Simulation summary

MS-PBEl gives an isolated sheet of TiSTe [No. 166] (2-layer stack) a density of states within about 0.2 eV of the Fermi energy of 0.439 states/eV per atom.